DFT results

formula & case & functional & remark & result \\
\hline
cyclo[C(CH2CH2)CHCHCHCH] adsorbed on Al/Ru-terminated RuAl(110) & - & optB88-vdW//rev-vdW-DF2 & the same calculation in rev-vdW-DF2 missed its lab check & E_form using CH4 gas and H2 gas as references 5.82 eV \\
SiH2I on Ni/Si-terminated NiSi(111) with 7.8 preadsorbed Ni atoms/nm² & 1.16 nm² cell & r2SCAN+rVV10//rev-vdW-DF2 & the same calculation in rev-vdW-DF2 missed its lab check on clean surfaces; a bond is so stretched that an adsorbate may be little more than its pieces & reaction energy to form it from the gases SiH4, HI and H2 -3.59 eV; change in adsorption energy relative to the clean surface (positive = weaker binding) -1.64 eV \\
interstitial H near the HfO2/In-terminated InAs(001) interface & 0.8 Å into the amorphous HfO2 from interface 1, the upper cation-terminated (001) face of InAs against HfO2, bonded to 1 O at charge +1, bonded to 1 Hf + 1 In at charge -1, Fermi level at the VBM of InAs, against H2 molecules & HSE06 & one site in one model; not checked against measurements & ΔHf (q = +1) -1.12 eV; ΔHf (q = -1) 1.53 eV \\
SiFCH3 adsorbed on Si-terminated HfSi(210) (axes b < c < a) & - & r2SCAN+rVV10//rev-vdW-DF2 & the same calculation in rev-vdW-DF2 missed its lab check & reaction energy of formation from gaseous CH4, SiH4, HF and H2 -1.67 eV \\
H at an interstitial site near the interface between the WSe2 monolayer and its amorphous Al2O3 overlayer & 3.3 Å into the amorphous Al2O3 from interface 2, bonded to 1 O at charge +1, bonded to 2 Al at charge -1, Fermi level at the VBM of monolayer WSe2, against H2 molecules & r2SCAN+rVV10 & one site in one model; includes a wider rearrangement of the stack; not checked against measurements & ΔHf (q = +1) -0.80 eV \\
zinc substituting for silicon near the interface of amorphous SiO2 on amorphous InGaZnO4 & 2.3 Å into the amorphous SiO2 from interface 1, at a site bonded to 4 O, Fermi level at the VBM of amorphous InGaZnO4, against hcp Zn and Si & r2SCAN & one site in one model; not checked against measurements & ΔHf (q = -1) 9.30 eV; ΔHf (q = -2) 11.06 eV \\
OOH on PF3/Ru(0001) at a precoverage of 2.9 PF3/nm² & 1.02 nm² cell & RPBE//rev-vdW-DF2 & the same calculation in rev-vdW-DF2 missed its lab check on clean surfaces; an adsorbed state may be short-lived & E_form using H2O gas and H2 gas as references 3.32 eV \\
O interstitial near the interface of SiO2 and Si0.5Ge0.5(001) strained to Si & 0.9 Å into the Si0.5Ge0.5 from interface 2, bonded to 2 Si at charge 0, bonded to 2 Si at charge -2, Fermi level at the VBM of Si0.5Ge0.5, against O2 molecules & HSE06 & one site in one model; the defect moves or rebonds away from this site; not checked against measurements & ΔHf (q = 0) -3.68 eV \\
carbon interstitial near the interface of nitrided SiO2 on polar 4H-SiC surfaces & 5.6 Å into the amorphous SiO2 from interface 1, the Si face, (0001), of 4H-SiC against nitrided SiO2, bonded to 1 O + 1 Si at charge +2, bonded to 1 O + 2 Si at charge -1, Fermi level at the VBM of 4H-SiC, against graphite & r2SCAN & one site in one model; includes a wider rearrangement of the stack; not checked against measurements & ΔHf (q = +1) 4.55 eV; ΔHf (q = 0) 4.38 eV; ΔHf (q = -1) 7.05 eV \\
interstitial O near the interface of SiO2 on the polar faces of Al0.25Ga0.75N & 0.4 Å into the amorphous SiO2 from interface 2, the N face, (000-1), of Al0.25Ga0.75N against SiO2, bonded to 1 N + 1 Si at charge +1, bonded to 1 Al + 1 Ga + 1 Si at charge -2, Fermi level at the VBM of Al0.25Ga0.75N, against O2 molecules & r2SCAN & one site in one model; not converged with the cell's size; not checked against measurements & ΔHf (q = -2) 4.80 eV \\
Zr(CH3C(CH2)CH3)Cl3 adsorbed on Al-terminated D023-ZrAl3(110) & - & rev-vdW-DF2 & this method missed its lab check & formation energy relative to Zr(s), CH4(g), HCl(g) and H2(g) -3.70 eV \\
SiHI2 adsorbed on Si-terminated tetragonal MoSi2(112) precovered with 3.6 (Cp) per nm² & 1.65 nm² cell & r2SCAN+rVV10//rev-vdW-DF2 & the same calculation in rev-vdW-DF2 missed its lab check on clean surfaces; the layer rearranges into a higher form than its reference, and a lower one may exist; the search may have missed a lower arrangement of the layer & reaction energy to form it from the gases HI, SiH4 and H2 -1.43 eV \\
near-interfacial V_O in an amorphous La2O3/HfO2 bilayer, both layers amorphous & 0.4 Å into the amorphous La2O3 from interface 2, at a site bonded to 1 Hf + 3 La, Fermi level at the VBM of amorphous La2O3, against O2 molecules & r2SCAN & one site in one model; the defect moves or rebonds away from this site; a lower structure may be missing; not checked against measurements & ΔHf (q = +2) 0.95 eV \\
CH2CC on the mixed silicon/titanium-terminated Ti5Si3 (0001) surface & - & optB88-vdW//rev-vdW-DF2 & the same calculation in rev-vdW-DF2 missed its lab check; the program warned about an electronic state & E_form using CH4 gas and H2 gas as references 2.52 eV \\
near-interface Ga vacancy in a pseudomorphic Al0.25Ga0.75N/GaN(0001) heterostructure & 1.0 Å into the Al0.25Ga0.75N from interface 2, the N face, (000-1), of GaN against Al0.25Ga0.75N, at a site bonded to 4 N, Fermi level at the VBM of GaN, against α-Ga & HISS & one site in one model; the defect moves or rebonds away from this site; a hybrid's energy for a metal is a doubtful reference; not checked against measurements & ΔHf (q = +4) 4.67 eV; ΔHf (q = +2) 6.45 eV \\
atomic H adsorbate on Si-terminated CoSi2(111) with a preadsorbed Si density of 6.1 per nm² & 1.49 nm² cell & r2SCAN+rVV10//rev-vdW-DF2 & the same calculation in rev-vdW-DF2 missed its lab check on clean surfaces; the surface itself rearranges & ΔEf (vs. H2(g)) -0.81 eV \\
Cl at an interstitial site in a-InGaZnO4 & at a site where it rests at charge -1 as a chloride ion, with Cl bonded to Zn at 2.42 Å, Zn at 2.45 Å, Fermi level at the conduction band minimum, against ½Cl2 & HISS & a learned potential made the glass; not checked against measurements; one site in one model; includes a lasting rearrangement of the glass & charged-state formation energy (q = -1) -1.53 eV \\
CH2CHCH adsorbed on the AlCl-precovered (5.9 nm⁻²), Al/Rh-terminated RhAl(110) surface & 1.01 nm² cell & r2SCAN+rVV10//rev-vdW-DF2 & the same calculation in rev-vdW-DF2 missed its lab check on clean surfaces; an adsorbed state may be short-lived & E_form using CH4 gas and H2 gas as references 4.66 eV; change in adsorption energy relative to the clean surface (positive = weaker binding) 1.21 eV \\
Ti(N(CH3)2)3Cp adsorbed on Si-terminated C54-TiSi2(111) precovered with 2.8 (Cp) per nm² & 1.82 nm² cell & RPBE//rev-vdW-DF2 & the same calculation in rev-vdW-DF2 missed its lab check on clean surfaces & formation energy E_f with respect to Ti(N(CH3)2)3Cp(g) 0.51 eV \\
O vacancy in the interface region of SiO2 on Si(001), model 3 & 5.6 Å into the amorphous SiO2 from interface 1, at a site bonded to 2 Si, Fermi level at the VBM of Si, against O2 molecules & HSE06 & one site in one model; includes a wider rearrangement of the stack; not converged with the cell's size; not checked against measurements & ΔHf (q = +2) 6.36 eV \\
O interstitial near the SiO2/GaN(1-100) interface & 0.6 Å into the amorphous SiO2 from interface 1, bonded to 2 Si at charge 0, Fermi level at the VBM of GaN, against O2 molecules & r2SCAN & one site in one model; the defect moves or rebonds away from this site; not checked against measurements & ΔHf (q = 0) -1.42 eV \\
OOH adsorbed on the (111) face of iridium already covered with 1.9 cyclopentadienyl ligands per square nanometer & 1.61 nm² cell & rev-vdW-DF2 & this method missed its lab check on clean surfaces; an adsorbed state may be short-lived; the layer has a lower arrangement that the search missed & E_form using H2O gas and H2 gas as references 2.95 eV \\
SiH3 adsorbate on Si-terminated Mo3Si(110) bearing 5.9 I atoms nm⁻² & 1.35 nm² cell & optB88-vdW//rev-vdW-DF2 & the same calculation in rev-vdW-DF2 missed its lab check on clean surfaces; an adsorbed state may be short-lived & E_form using SiH4 gas and H2 gas as references 0.43 eV; change in adsorption energy relative to the clean surface (positive = weaker binding) 1.41 eV \\
one F atom replacing one O atom in amorphous Ga-Zn oxide (Ga:Zn atomic ratio 1:2) & at an O site originally bonded to Ga at 1.77 Å, Zn at 1.90 Å, Zn at 1.96 Å, Fermi level at the conduction band minimum, against ½F2 and ½O2 & HSE06 (relaxed in HSE06) & a learned potential made the glass; not checked against measurements; one site in one model; the ion has left its site, so it's more like an interstitial near a neutral vacancy & charged-state formation energy (q = -1) 0.33 eV \\
SiBr adsorbed on Si-terminated ZrSi2(021) (c < a < b) & - & r2SCAN+rVV10//rev-vdW-DF2 & the same calculation in rev-vdW-DF2 missed its lab check & reaction energy to form it from the gases SiH4, HBr and H2 -1.82 eV \\
O vacancy near the interface of HfO2/SiO2 on Si(001) & 0.8 Å into the amorphous SiO2 from interface 3, the second interface of SiO2 with HfO2, at a site bonded to 2 Hf + 1 Si, Fermi level at the VBM of Si, against O2 molecules & r2SCAN & one site in one model; the defect moves or rebonds away from this site; not converged with the cell's size; not checked against measurements & ΔHf (q = 0) 5.42 eV \\
F interstitial in an amorphous In-Ga mixed oxide (In:Ga = 1:5 by moles of metal) & at a site where it rests at charge -1 as a fluoride ion, with F bonded to Ga at 1.83 Å, In at 2.15 Å, Fermi level at the conduction band minimum, against ½F2 & DD-PBE0 & a learned potential made the glass; not checked against measurements; one site in one model & charged-state formation energy (q = -1) -3.81 eV \\
Ni(CH2CHCH) adsorbate on delta-Ni2Si(100) indexed with b < a < c, Ni termination, precovered with SiCl at 8.6 nm⁻² & 1.05 nm² cell & RPBE//rev-vdW-DF2 & the same calculation in rev-vdW-DF2 missed its lab check on clean surfaces; the layer rearranges into a higher form than its reference, and a lower one may exist; the layer has a lower arrangement that the search missed & formation energy w.r.t. Ni(s) + CH4(g) + H2(g) 5.76 eV; change in adsorption energy relative to the clean surface (positive = weaker binding) 2.02 eV \\
O interstitial in 2:1:2 (In:Ga:Zn) amorphous In-Ga-Zn oxide & at a site where it rests at charge 0 as a peroxide ion, with O bonded to Ga at 1.88 Å, In at 2.24 Å, and O bonded to In at 2.19 Å, In at 2.24 Å, Fermi level at the conduction band minimum, against ½O2 & HSE06 & a learned potential made the glass; not checked against measurements, and a related check on crystals missed; one site in one model & charged-state formation energy (q = 0) 0.97 eV \\
H interstitial in an amorphous Sn-Zn mixed oxide (Sn:Zn = 1:1 by moles of metal) & mean over 3 sites with 1 Sn + 1 Zn around the hydroxyl's O, Fermi level at the conduction band minimum, against ½H2 & HSE06 & a learned potential made the glass; not checked against measurements & charged-state formation energy (q = +1) -1.01 eV \\
B-precovered Rh(211) (10.3 B per nm²) with adsorbed BH2 & 1.07 nm² cell & RPBE//rev-vdW-DF2 & the same calculation in rev-vdW-DF2 missed its lab check on clean surfaces & E_form using BH3 gas and H2 gas as references -1.83 eV; change in adsorption energy relative to the clean surface (positive = weaker binding) 0.24 eV \\
interstitial H near the interface of Si3N4 on Si(001) & 1.5 Å into the amorphous Si3N4 from interface 2, bonded to 1 N at charge +1, bonded to 1 Si at charge -1, Fermi level at the VBM of Si, against H2 molecules & r2SCAN & one site in one model; the H stays a proton, with its electrons on the stack's own atoms; not checked against measurements & ΔHf (q = 0) 0.73 eV \\